D022 NbPd₃ in No. 139
functional: HSE06 hybrid DFT
density of states N(E) averaged over approximately EF ± 0.4 eV: 0.356 states/eV per atom

TiMoAl6 in P4/mmm, neutral Ti vacancy, 32-atom cell
functional: HSE06 hybrid DFT
density of states N(E) averaged over approximately EF ± 0.4 eV: 0.247 states/eV per atom